Computed values

MS1 predicts that Mg2Nb2S7 [C2/m] has an orientationally averaged effective hole mass (harmonic average) of 0.936 mₑ.